At the Boltzmann transport with scattering in proportion to the density of states (r2SCAN's bands fitted to HSE06's, with spin-orbit coupling) level, LiZn2AlS4 (I-4) (temperature: 600, bands: hse06, doping: 21) shows a Seebeck coefficient at 600 K and a hole concentration of 10²¹ cm⁻³ with a scattering rate proportional to the density of states of 96 μV K⁻¹.
According to Boltzmann transport with scattering in proportion to the density of states (r2SCAN's bands fitted to HSE06's, with spin-orbit coupling), CsTl3Br4 (Pm-3m) (temperature: 600, bands: hse06, doping: 21) has a Seebeck coefficient at 600 K and a hole concentration of 10²¹ cm⁻³ with a scattering rate proportional to the density of states of 12 μV K⁻¹.